B2 TiRu / r2SCAN / DOS near EF (about ±0.2 eV) 0.238 states/eV per atom / average Fermi velocity 6.665 10⁵ m/s
SiSn [Cm, no. 8], -3% uniaxial deformation along [010] / PBEsol / DOS near EF (about ±0.2 eV) 0.125 states/eV per atom / energy difference ΔE with respect to the unstrained lattice 6.812 meV atom⁻¹ / longitudinal stress in uniaxial tension (+) or compression (−) -2.519 GPa
MoTaTi₂Si₄ [Pmm2, no. 25], +1.5% (001) biaxial strain / WC / DOS near EF (about ±0.2 eV) 0.499 states/eV per atom
SnSi7 [P3m1], on the lattice of GeSi7 / GFN1-xTB (tight binding) / DOS near EF (about ±0.2 eV) 0.094 states/eV per atom
PbAl₂ZnO₆ [P6̄m2, no. 187], in the ZnSc₂PbO₆ lattice / WC / DOS near EF (about ±0.2 eV) 0.231 states/eV per atom
OsTiSr₂S₆ [I4/m, no. 87] / PBE / DOS near EF (about ±0.2 eV) 0.648 states/eV per atom
titanium nitride / LDA (VWN) / DOS near EF (about ±0.2 eV) 0.406 states/eV per atom / average Fermi velocity 7.269 10⁵ m/s
V₂SnCGe₂ [P3m1, no. 156] / r2SCAN+rVV10 / DOS near EF (about ±0.2 eV) 0.671 states/eV per atom
TaNbZr2Si4 [Pmmm], at 2.5 GPa / PBEsol / DOS near EF (about ±0.2 eV) 0.456 states/eV per atom
Fe2CoPt [R3m] / PBE / DOS near EF (about ±0.2 eV) 0.901 states/eV per atom / average Fermi velocity 3.028 10⁵ m/s / spin polarisation near the Fermi level -60.60 % / largest atomic spin magnetic moment 2.814 μ_B
CsCl-type MoTa / PBE / DOS near EF (about ±0.2 eV) 0.647 states/eV per atom / average Fermi velocity 7.355 10⁵ m/s
MoC [Cmcm] / optB88-vdW / DOS near EF (about ±0.2 eV) 0.506 states/eV per atom / average Fermi velocity 5.814 10⁵ m/s
Ni₂PtRuGe₄ [Pm, no. 6], (010) biaxial strain, ε∥ = +1.5%, ε⊥ = 0 / PBEsol / DOS near EF (about ±0.2 eV) 0.340 states/eV per atom
Mo₂NbCN₂ [P3m1, no. 156], under +1.5% shear between [0001] and [112̄0] / LDA / DOS near EF (about ±0.2 eV) 0.326 states/eV per atom
B2 NiAl [Pm-3m], +1% uniaxial strain along [110] / WC / DOS near EF (about ±0.2 eV) 0.425 states/eV per atom / average Fermi velocity 6.924 10⁵ m/s
iron(III) niobate [Cmmm, no. 65], -2% (001) biaxial strain / PBEsol (remark: not the ground state; doubtful) / DOS near EF (about ±0.2 eV) 0.169 states/eV per atom / spin polarisation near the Fermi level -28.10 %